- clean tungsten (110) surface, tetrakis(dimethylamido)hafnium adsorbed on a full inhibitor layer of acetone (bound by acetone → C3H5O* + ½ H2; 4.7 per nm²), lateral cell area: 1.48 nm²: transition-state theory on rev-vdW-DF2//r²SCAN+rVV10 (remark: not checked against measurements; with estimated vibrations) log10 of the rate constant of molecular desorption in s⁻¹ (150 °C) 12.6
- methylated a-SiO₂ (SiOCH model) with 2.8 Si-CH₃ and 1.4 OH per nm², bis(hexafluoroacetylacetonato)copper adsorbed on a full inhibitor layer of (dimethylamino)trimethylsilane (bound by SiMe3(NMe2) + H* → SiC3H9* + C2H7N; 0.7 per nm²), lateral cell area 1.45 nm², under 10 Pa of gas: transition-state theory on optB88-vdW//r²SCAN+rVV10 (remark: not checked against measurements; crowded by its periodic images; one patch of a glass that a learned potential made; the slab may have a lower form; with estimated vibrations) log10 of the equilibrium fractional coverage by the intact molecule, ignoring reactions (250 °C) -2.5
- clean ruthenium (0001) surface, reaction [C4H7O]* + HfI4 → I* + [C4H7O]HfI3* at a full inhibitor layer of butanal (bound by butanal → C4H7O* + ½ H2; 3.8 per nm²), lateral cell area 1.57 nm², under 10 Pa of gas: transition-state theory on optB88-vdW//r²SCAN+rVV10 (remark: not checked against measurements; from a constrained structure, not a true saddle; the product can fall back, so it assumes a further step that takes 1 s; the top may be a constrained point on the way into the layer; with estimated vibrations) log10 of the net rate per site in s⁻¹, ignoring competing reactions (250 °C) 1.0
- clean molybdenum (110) surface, reaction Al(iBu)3 → Al(iBu)2* + iBu* (Al(iBu)3 = triisobutylaluminium) at a full inhibitor layer of butanethiol (bound by BuSH → C4H9S* + ½ H2; 5.9 per nm²), lateral cell area: 1.54 nm²: optB88-vdW//r²SCAN+rVV10 (remark: not checked against measurements; a surface atom is drawn up, over an unknown barrier; from a constrained structure, not a true saddle; its electronic state is in doubt; the inhibitors move aside, over an unknown barrier) transition-state energy (relative to the separated reactants) 7.55 eV, activation barrier (from the adsorbed state) 8.50 eV, shift of the transition-state energy by the inhibitor (inhibited less uninhibited surface, each at its best site) 10.09 eV
- amorphous MoO3 with 4.1 OH per nm² (a model of molybdenum's native oxide), tricarbonyl(trimethylenemethane)ruthenium adsorbed on a full inhibitor layer of butanethiol (bound by BuSH + OH* → C4H9S* + H2O; 4.1 per nm²), 1.46 nm² cell: transition-state theory on HSE06-D3(BJ)//r²SCAN+rVV10 (remark: not checked against measurements; one patch of a glass that a learned potential made; with estimated vibrations) Arrhenius activation energy of molecular desorption (250 °C) 0.64 eV, log10 of the rate constant of molecular desorption in s⁻¹ (150 °C) 9.9, log10 of the rate constant of molecular desorption in s⁻¹ (250 °C) 11.4, log10 of the rate constant of molecular desorption in s⁻¹ (350 °C) 12.4
- bare TiN(100), reaction Ru(EtCp)2 → C14H17Ru* + H* (by C-H scission, on the surface's metal atoms; Ru(EtCp)2 = bis(ethylcyclopentadienyl)ruthenium) at a full inhibitor layer of 2,2,6,6-tetramethyl-3,5-heptanedione (enol) (bound by Hthd → C11H19O2* + ½ H2; 1.7 per nm²), less one molecule per cell,, 1.78 nm² cell: r²SCAN+rVV10 (remark: not checked against measurements; other bonds change too) reaction energy (from the separated reactants to the adsorbed products) -0.28 eV
- clean copper (111) surface, reaction [C6H5N]H* + Al(iBu)3 → [C6H5N]Al(iBu)2* + isobutane (Al(iBu)3 = triisobutylaluminium) at a full inhibitor layer of aniline (bound by aniline → C6H6N* + ½ H2; 5.4 per nm²), lateral cell area: 1.48 nm²: r²SCAN+rVV10 (remark: not checked against measurements; a lower path may exist; from a constrained structure, not a true saddle) transition-state energy (relative to the separated reactants) 5.44 eV, activation barrier (from the adsorbed state) 6.12 eV
- fully H-covered 4H-SiC(0001) with one adatom on each top Si site, methoxo(methyl)bis(methylcyclopentadienyl)hafnium adsorbed, lateral cell area: 0.98 nm²: transition-state theory on optB88-vdW//r²SCAN+rVV10 (remark: not checked against measurements; on the hexagonally stacked one of this polytype's two terraces) log10 of the rate constant of molecular desorption in s⁻¹ (150 °C) 9.0, log10 of the rate constant of molecular desorption in s⁻¹ (250 °C) 10.8, log10 of the rate constant of molecular desorption in s⁻¹ (350 °C) 11.9, log10 of the rate constant of molecular desorption in s⁻¹ (450 °C) 12.7